Within r2SCAN+rVV10, Mn8Os2SiGe in C2/m (remark: doubtful: it includes the strain energy of another functional's geometry) is found to have an alloy formation enthalpy from the Cmmm parent compounds Mn₄OsGe and Mn₄OsSi of 2.933 meV/atom.
Within PBEsol, a neutral fluorine vacancy (V_F) in CsAgZrF₆ in No. 149 (54-atom cell, from the pure elements) is found to have an E_form of 5.13 eV.